First-principles data

NaRhSe2 (space group R3m) by DFT (r2SCAN) -> unit-cell edge length a 3.768 Å, unit-cell parameter c 20.12 Å
GeSi6 (space group R-3m) by DFT (r2SCAN) -> unit-cell edge length a 3.872 Å, unit-cell parameter c 66.27 Å
KAuC2 (space group P42/mmc) by hybrid DFT (HSE06) -> unit-cell edge length a 5.164 Å, unit-cell parameter c 7.819 Å, theoretical density 4.143 g cm⁻³, mean nearest-neighbour (NN) spacing 1.933 Å, average nearest-neighbor distance around Au (CN = 2) 1.965 Å
Au2Cu3 (space group P4/m), Ni substituting for Au, 1 in 12 by DFT (r2SCAN) -> unit-cell edge length a 6.104 Å, unit-cell parameter c 3.681 Å, ⟨d⟩ from the doped site to its 12 NNs 2.626 Å, relative change in volume per atom -1.783 %
MnGa3 (space group P42/mnm) by DFT-PBEsol -> unit-cell edge length a 6.153 Å, unit-cell parameter c 6.729 Å, theoretical density 6.885 g cm⁻³, mean nearest-neighbour (NN) spacing 2.396 Å, average nearest-neighbor distance around Ga (CN = 2) 2.431 Å
Heusler MnCo2Si, gold at the manganese position, 1 in 8 by DFT (r2SCAN) -> unit-cell edge length a 5.633 Å, ⟨d⟩ from the doped site to its 8 NNs 2.463 Å, relative change in volume per atom 2.672 %
monoclinic InVO4 (space group C2/m), antimony at the indium position (site 1 of 2), 1 in 4 by hybrid DFT (HSE06) -> unit-cell edge length a 10.24 Å, b lattice parameter 9.709 Å, unit-cell parameter c 7.051 Å, ⟨d⟩ from the doped site to its 6 NNs 2.317 Å, relative change in volume per atom 3.150 %
La2CoCuO6 (space group R-3) by DFT (r2SCAN) (remark: doubtful) -> unit-cell edge length a 5.529 Å, unit-cell parameter c 13.13 Å, theoretical density 7.110 g cm⁻³, mean nearest-neighbour (NN) spacing 2.048 Å, minimum nearest-neighbour distance 1.944 Å
Ti2Pd9Ge (space group P4/mmm), zinc at the palladium position (site 3 of 4), 1 in 36 by DFT (r2SCAN) -> unit-cell edge length a 3.906 Å, unit-cell parameter c 11.60 Å, ⟨d⟩ from the doped site to its 12 NNs 2.730 Å, relative change in volume per atom -0.084 %
La2Ir4RhGe3 (space group C222), Pt substituting for Ir (site 1 of 3), 1 in 12 by DFT (r2SCAN) -> unit-cell edge length a 5.992 Å, b lattice parameter 5.991 Å, unit-cell parameter c 10.43 Å, ⟨d⟩ from the doped site to its 4 NNs 2.560 Å, relative change in volume per atom 0.250 %
Ba3In2As4 (space group C2/m), cadmium at the indium position, 1 in 6 by DFT (r2SCAN) -> unit-cell edge length a 15.06 Å, b lattice parameter 4.435 Å, unit-cell parameter c 10.18 Å, ⟨d⟩ from the doped site to its 4 NNs 2.798 Å, relative change in volume per atom -1.417 %
PdPbF6 (space group R-3), Cl substituting for F, 1 in 24 by DFT-PBEsol -> unit-cell edge length a 5.513 Å, unit-cell parameter c 15.00 Å, average distance from the impurity site to its closest neighbour 2.240 Å, relative change in volume per atom 1.736 %
Hf3TiS4Se4, tellurium at the sulfur position (site 4 of 4) in a sheet, 1 in 12 by DFT (r2SCAN) -> unit-cell edge length a 3.683 Å, b lattice parameter 12.70 Å, vertical distance between the top and bottom atoms 3.574 Å, ⟨d⟩ from the doped site to its 3 NNs 2.906 Å, relative variation of the area per atom 0.736 %
FeGe2 (space group I4/mcm), hafnium at the iron position, 1 in 8 by DFT-PBEsol -> unit-cell edge length a 5.893 Å, unit-cell parameter c 5.005 Å, ⟨d⟩ from the doped site to its 10 NNs 2.675 Å, relative change in volume per atom 5.684 %
Pb2FeBiO6 (space group C2/m) by DFT (r2SCAN) (remark: not the ground state) -> unit-cell edge length a 9.718 Å, b lattice parameter 5.680 Å, unit-cell parameter c 5.954 Å, theoretical density 9.431 g cm⁻³, mean nearest-neighbour (NN) spacing 2.037 Å, conventional unit cell angle β 123.8 °
LiCoC4O4 (space group P-43m), B substituting for C, 6.25% B by DFT (r2SCAN) -> unit-cell edge length a 5.526 Å, average distance from the impurity site to its closest neighbour 1.229 Å, relative change in volume per atom -1.872 %
Ba2TiMoO6 (space group I4/mmm), S substituting for O, 1 in 18 by DFT (r2SCAN) -> unit-cell edge length a 5.795 Å, unit-cell parameter c 8.037 Å, ⟨d⟩ from the doped site to its 2 NNs 2.246 Å, relative change in volume per atom 3.996 %
Y10Ga3Bi3 (space group P-62m), zirconium at the yttrium position (next to 3 Bi, 2 Ga and 10 Y), 1 in 20 by DFT (r2SCAN) -> unit-cell edge length a 8.811 Å, unit-cell parameter c 6.546 Å, ⟨d⟩ from the doped site to its 15 NNs 3.605 Å, relative change in volume per atom -1.224 %
UNi2P2 (space group I4/mmm), Pd substituting for Ni, 1 in 10 by DFT-PBEsol -> unit-cell edge length a 3.722 Å, unit-cell parameter c 9.950 Å, ⟨d⟩ from the doped site to its 4 NNs 2.381 Å, relative change in volume per atom 1.696 %
PbO2 (space group Pnma), hydrogen at the oxygen position (4-fold site), 1 in 16 by DFT (r2SCAN) -> unit-cell edge length a 8.029 Å, b lattice parameter 3.670 Å, unit-cell parameter c 5.643 Å, ⟨d⟩ from the doped site to its 4 NNs 2.407 Å, relative change in volume per atom 3.944 %
Ta5Al3 (space group Cmmm), Si substituting for Al (next to 4 Al and 8 Ta), 1 in 12 by DFT (r2SCAN) -> unit-cell edge length a 8.494 Å, b lattice parameter 8.735 Å, unit-cell parameter c 3.649 Å, ⟨d⟩ from the doped site to its 12 NNs 2.874 Å, relative change in volume per atom -0.522 %
MgCu2SiS2Se2 (space group C2) by hybrid DFT (HSE06) -> unit-cell edge length a 11.93 Å, b lattice parameter 5.549 Å, unit-cell parameter c 5.559 Å
BaIn2S2Se2 (space group Cccm) by hybrid DFT (HSE06) -> unit-cell edge length a 6.703 Å, b lattice parameter 11.32 Å, unit-cell parameter c 11.23 Å
SnGe14Si (space group R3m) by DFT (r2SCAN) -> unit-cell edge length a 4.044 Å, unit-cell parameter c 79.25 Å
CaTl2O4 (space group Cmcm), barium at the calcium position, 1 in 6 by hybrid DFT (HSE06) -> unit-cell edge length a 3.367 Å, b lattice parameter 11.09 Å, unit-cell parameter c 10.54 Å, ⟨d⟩ from the doped site to its 6 NNs 2.621 Å, relative change in volume per atom 2.311 %
Ba2Zn7In (space group C222), lanthanum at the barium position, 1 in 6 by DFT (r2SCAN) -> unit-cell edge length a 6.324 Å, b lattice parameter 6.385 Å, unit-cell parameter c 11.04 Å, ⟨d⟩ from the doped site to its 17 NNs 3.466 Å, relative change in volume per atom -2.121 %
Sr2ZnS3 (space group Pnma), arsenic at the sulfur position (site 2 of 3), 1 in 24 by hybrid DFT (HSE06) -> unit-cell edge length a 8.503 Å, b lattice parameter 4.099 Å, unit-cell parameter c 16.44 Å, average distance from the impurity site to its closest neighbour 2.458 Å, relative change in volume per atom 0.683 %
SrPtGa (space group P-6m2) by DFT (r2SCAN) -> unit-cell edge length a 4.311 Å, unit-cell parameter c 4.532 Å, theoretical density 8.024 g cm⁻³, mean nearest-neighbour (NN) spacing 2.781 Å, minimum nearest-neighbour distance 2.489 Å
Al2PN (space group Cm) by DFT (r2SCAN) -> unit-cell edge length a 6.056 Å, b lattice parameter 10.36 Å, unit-cell parameter c 5.588 Å
NbSe2 (space group P63/mmc), Sb substituting for Se (site 2 of 2), 1 in 32 by r2SCAN+D3(BJ) -> unit-cell edge length a 3.471 Å, unit-cell parameter c 24.96 Å, ⟨d⟩ from the doped site to its 3 NNs 2.813 Å, relative change in volume per atom -0.098 %
cubic Laves phase TiCo2, chromium at the cobalt position, 25% Cr by DFT (r2SCAN) -> unit-cell edge length a 6.643 Å, ⟨d⟩ from the doped site to its 6 NNs 2.305 Å, relative change in volume per atom 2.757 %
GeSi7 (space group Cm), Mg substituting for Si (site 3 of 7), 7.14% Mg by DFT (r2SCAN) -> unit-cell edge length a 13.12 Å, b lattice parameter 3.886 Å, unit-cell parameter c 6.729 Å, ⟨d⟩ from the doped site to its 4 NNs 2.578 Å, relative change in volume per atom 3.693 %